Calculated properties

| Formula | Space group | Method | Result |
|---|---|---|---|
| Ir2Pd2S5 | Pc | r²SCAN+rVV10 | formation energy -0.43 eV/atom |
| AgBaSb | P63/mmc | the RPA on formation and cohesion (on r²SCAN's orbitals) | E_f (RPA) -0.91 eV/atom; RPA cohesive energy 3.33 eV/atom |